## trigonal La9Al3O2 in P-3m1
r2SCAN results
volume per atom: 27.6 Å^3/atom